Simulation summary

Task: estimate the HSE06 hybrid DFT result for Na1 O1 (space group No. 71).
Answer: calculated smallest direct gap 4.205 eV

Q: What does r2SCAN meta-GGA give for Zn2Sn2AsP2Sb (space group P1)?
A: The energy of mixing from Zn2Sn2As3Sb and Zn2Sn2P3Sb in the C2 structure is -2.586 meV/atom.